DFT results

## (100)-oriented FeO4S surface (Pmn2_1), 11.9 Å slab
HISS results
remark: not the ground state; doubtful: the result may have an error that comes from the set-up or the analysis
maximum spin magnetic moment on a single atom: 3.604 Bohr magnetons

## Al2Co2Ni3 (C2/m)
HISS results
remark: doubtful: the cells may be in different spin or electronic states, so their differences needn't come from the stated change
maximum spin magnetic moment on a single atom: 1.944 Bohr magnetons

## Fe2O7P2, (010) film, around 12 angstroms thick, outermost iron swapped out for tin
PBEsol results
maximum spin magnetic moment on a single atom: 3.511 Bohr magnetons

## (001)-oriented FOV surface (P4_12_12), 9.1 Å slab
HSE12 results
maximum spin magnetic moment on a single atom: 1.650 Bohr magnetons

## MnCoO4 (Imma), (110) surface, 4.0 Å film
HISS results
maximum spin magnetic moment on a single atom: 2.732 Bohr magnetons

## BaRuTeO6 (P312)
PBEsol results
maximum spin magnetic moment on a single atom: 1.211 Bohr magnetons

## ordered TaW0.5Mo0.5S4 (P3m1), vanadium substituting for Ta (site 1 of 2), 1 of 6 replaced
HSE06 results
maximum spin magnetic moment on a single atom: 1.673 Bohr magnetons

## scheelite-type MoO4Sr (I4_1/a), Ta substituting for Mo, 1 of 4 replaced
MS-PBEl results
remark: doubtful: the cell may not be fully relaxed
maximum spin magnetic moment on a single atom: 0.220 Bohr magnetons

## (100)-oriented SbSeU surface (P4/nmm), 4.1 Å slab
PBEsol results
remark: doubtful: differences from other cells or methods may come from unequal k-meshes, smearings or other settings
maximum spin magnetic moment on a single atom: 2.289 Bohr magnetons

## O5SiV2 (I4_1/amd)
TASK results
maximum spin magnetic moment on a single atom: 2.033 Bohr magnetons

## CrKLiO4 (I-4), Ta substituting for Cr, 1 of 4 replaced
PBEsol results
remark: doubtful: the cell's symmetry or starting geometry may have kept it from a lower structure
maximum spin magnetic moment on a single atom: 0.208 Bohr magnetons

## (10-10)-oriented BaMnP2Se8 surface (P-3), 10.5 Å slab
r²SCAN results
maximum spin magnetic moment on a single atom: 3.488 Bohr magnetons

## O5Sb2V (P-1)
PBEsol+SOC results
maximum spin magnetic moment on a single atom: 0.874 Bohr magnetons
largest single-atom μ_orb (magnitude): 0.009 Bohr magnetons

## A-type Gd2O3
r²SCAN results
maximum spin magnetic moment on a single atom: 6.750 Bohr magnetons

## CdCl6CsV (P312)
r²SCAN results
maximum spin magnetic moment on a single atom: 1.860 Bohr magnetons

## ordered AlP0.125As0.375Sb0.5 (Pm), neutral vacant Al site (site 5 of 8), 32 atoms per supercell
PBEsol results
maximum spin magnetic moment on a single atom: 0.143 Bohr magnetons

## (010)-oriented CoS4Zr2 surface (Cm), 3.6 Å slab
r²SCAN results
maximum spin magnetic moment on a single atom: 1.564 Bohr magnetons

## Mg2O4Ti (Pbam), neutral vacant Ti site, 28 atoms per supercell
r²SCAN results
remark: doubtful
maximum spin magnetic moment on a single atom: 0.752 Bohr magnetons

## Mg6O8Ti (Fm-3m), Sb substituting for Mg, 1 of 24 replaced
PBEsol results
maximum spin magnetic moment on a single atom: 0.201 Bohr magnetons

## Ca2RhF8 (C2/m), (001) surface, 8.5 Å film
vdW-DF2 results
maximum spin magnetic moment on a single atom: 0.634 Bohr magnetons

## (110)-oriented Cs2F6FeRb surface (Fm-3m), 13.0 Å slab
LDA results
maximum spin magnetic moment on a single atom: 4.278 Bohr magnetons

## Rb4MoS4 (P-43m)
r²SCAN results
maximum spin magnetic moment on a single atom: 1.475 Bohr magnetons

## O3-CoO2
HSE06+D3(BJ) results
maximum spin magnetic moment on a single atom: 1.083 Bohr magnetons

## MgCoCuO4 (Imma)
r²SCAN results
maximum spin magnetic moment on a single atom: 0.999 Bohr magnetons